First-principles data

[r2SCAN meta-GGA] Sn2Ge3 (Cm), neutral Sn-on-Ge antisite (site 2 of 6), 30-atom cell, Sn-rich: E_form = 0.28 eV
[HSE06 hybrid DFT] (110)-oriented tetragonal Cu1 Pt5 surface (No. 123), 3.9 Å film (remark: doubtful): density of states within about 0.2 eV of the Fermi energy = 0.769 states/eV per atom
[HISS] tetragonal Fe1 Ge1 K2 Te4 (No. 121) (remark: doubtful: the cell isn't fully relaxed): calculated largest energy gap near the Fermi level = 1.449 eV, calculated HOMO-LUMO energy gap ΔEHL = 1.449 eV, maximum spin magnetic moment on a single atom = 3.718 μ_B
[PET-MAD-S 1.6 (machine-learned potential)] (100)-oriented monoclinic Au2 In7 Sr3 surface (No. 12), 5.0 Å film: E_surf = 0.65 J/m2
[DFT-LDA] tetragonal Mg1 Ni2 P2 (No. 139): density of states within about 0.2 eV of the Fermi energy = 0.419 states/eV per atom
[DSH] orthorhombic Br2 O1 Sr2 (No. 72), P at the O position, 1 in 6 (remark: doubtful): calculated largest energy gap near the Fermi level = 2.898 eV
[HSE06 hybrid DFT] tetragonal Pt1 Rh3 Y4 (No. 123), Al at the Pt position, 1 in 4: density of states within about 0.4 eV of the Fermi energy = 0.431 states/eV per atom
[r2SCAN+D3(BJ)] monoclinic Hf1 Se8 Ta1 Zr2 (No. 10): density of states within about 0.4 eV of the Fermi energy = 0.292 states/eV per atom
[N12] orthorhombic As4 Ba2 Fe2 O1 Ti2 (No. 69), S at the As position (next to 4 Ti), 1 in 12: density of states within about 0.4 eV of the Fermi energy = 0.688 states/eV per atom
[PET-OMAD-S (machine-learned potential)] hexagonal Al1 Mo1 N1 Ti1 (No. 186), vanadium at the Mo position, 1 in 8: energy of substitution = -1.03 eV
[r2SCAN meta-GGA] Al2BAs3 (Imm2): calculated largest energy gap near the Fermi level = 1.078 eV, calculated HOMO-LUMO energy gap ΔEHL = 1.078 eV
[DFT (PBEsol)] tetragonal Pd6 Zn1 Zr1 (No. 123), neutral O interstitial defect, 32-atom cell, from the pure elements: E_form = -0.61 eV